Calculated properties

Crystal & Symmetry & Case & Theory & Remark & Result \\
\hline
4H-silicon carbide & - & magnesium–boron defect pair (Mg$_{\mathrm{Si}}$–B$_{\mathrm{Si}}$), on the quasi-cubic site of Si and the quasi-cubic site of Si, net spin 2 μB at charge +1 and 3 μB at charge 0 & HISS & the spin is unsure & configuration coordinate displacement ΔQ for the +1/0 transition 3.30 amu^½ Å; largest shift in atomic position between the relaxed +1 and 0 charge states 0.57 angstrom \\
wurtzite gallium nitride & P6$_{3}$mc, hexagonal & tin–manganese defect pair (Sn$_{\mathrm{Ga}}$–Mn$_{\mathrm{Ga}}$), net spin 4 μB at charge +1 and 5 μB at charge 0 & DD-r²SCAN & - & configuration coordinate displacement ΔQ for the +1/0 transition 1.38 amu^½ Å; largest shift in atomic position between the relaxed +1 and 0 charge states 0.16 angstrom \\
wurtzite aluminum nitride & - & aluminum antisite on the nitrogen site (Al$_{\mathrm{N}}$), net spin 3 μB at charge +1 and 2 μB at charge 0 & HISS & - & configuration coordinate displacement ΔQ for the +1/0 transition 1.99 amu^½ Å; largest shift in atomic position between the relaxed +1 and 0 charge states 0.26 angstrom \\
zinc-blende cadmium telluride & F-43m, cubic & missing cadmium atom (V$_{\mathrm{Cd}}$), net spin 0 μB at charge 0 and 1 μB at charge -1 & HSE06 hybrid DFT & one charge is never the lowest (negative U) & configuration coordinate displacement ΔQ for the 0/-1 transition 19.38 amu^½ Å; largest shift in atomic position between the relaxed 0 and -1 charge states 0.95 angstrom \\
α-alumina & - & vacancy–gallium defect pair (V$_{\mathrm{O}}$–Ga$_{\mathrm{Al}}$), net spin 0 μB at charge +2 and 1 μB at charge +1, in a metastable form at charge +1 & r2SCAN meta-GGA & one charge is never the lowest (negative U) & configuration coordinate displacement ΔQ for the +2/+1 transition 1.94 amu^½ Å; largest shift in atomic position between the relaxed +2 and +1 charge states 0.17 angstrom \\
rutile germanium dioxide & P4$_{2}$/mnm, tetragonal & cadmium substitutional on germanium (Cd$_{\mathrm{Ge}}$), net spin 1 μB at charge -1 and 0 μB at charge -2 & HSE06 hybrid DFT & - & configuration coordinate displacement ΔQ for the -1/-2 transition 0.96 amu^½ Å; largest shift in atomic position between the relaxed -1 and -2 charge states 0.06 angstrom \\
bixbyite indium oxide & Ia-3, cubic & vacancy–hafnium defect pair (V$_{\mathrm{O}}$–Hf$_{\mathrm{In}}$), on the In site with 6 O neighbours at a mean 2.19 Å, net spin 1 μB at charge +2 and 0 μB at charge +1 & HSE06 hybrid DFT & the pair isn't bound at some charges & configuration coordinate displacement ΔQ for the +2/+1 transition 3.90 amu^½ Å; largest shift in atomic position between the relaxed +2 and +1 charge states 0.23 angstrom \\
α-quartz silica & P3$_{2}$21, trigonal & vacancy–fluorine defect pair (V$_{\mathrm{O}}$–F$_{\mathrm{O}}$), net spin 1 μB at charge 0 and 0 μB at charge -1, in a metastable form at charge -1 & r2SCAN meta-GGA & - & configuration coordinate displacement ΔQ for the 0/-1 transition 2.78 amu^½ Å; largest shift in atomic position between the relaxed 0 and -1 charge states 0.34 angstrom \\
HZO & Pc, monoclinic & rhodium substitutional on hafnium (Rh$_{\mathrm{Hf}}$), net spin 1 μB at charge -4 and 0 μB at charge -5, in a metastable form at charge -4 & HISS & it has rearranged away from the named sites; one charge is never the lowest (negative U) & configuration coordinate displacement ΔQ for the -4/-5 transition 3.37 amu^½ Å; largest shift in atomic position between the relaxed -4 and -5 charge states 0.26 angstrom \\
beta-Ga2O3 & C2/m & vacancy of Ga next to interstitial H, on the Ga site with 4 O neighbours at a mean 1.84 Å, net spin 2 μB at charge 0 and 1 μB at charge -1, in a metastable form at charge 0 & r2SCAN meta-GGA & one charge is never the lowest (negative U); the spin is unsure & configuration coordinate displacement ΔQ for the 0/-1 transition 2.26 amu^½ Å; largest shift in atomic position between the relaxed 0 and -1 charge states 0.18 angstrom \\
zinc-blende SiGe & F-43m, cubic & silver substitutional on silicon (Ag$_{\mathrm{Si}}$), an ordered alloy, net spin 1 μB at charge 0 and 2 μB at charge -1 & HISS & the spin is unsure & configuration coordinate displacement ΔQ for the 0/-1 transition 1.96 amu^½ Å; largest shift in atomic position between the relaxed 0 and -1 charge states 0.10 angstrom \\
B4 zinc oxide & - & hydrogen–tin defect pair (H$_{\mathrm{i}}$–Sn$_{\mathrm{Zn}}$), net spin 1 μB at charge +2 and 0 μB at charge +1 & DD-r²SCAN & one charge is never the lowest (negative U); the pair isn't bound at some charges & configuration coordinate displacement ΔQ for the +2/+1 transition 2.73 amu^½ Å; largest shift in atomic position between the relaxed +2 and +1 charge states 0.31 angstrom \\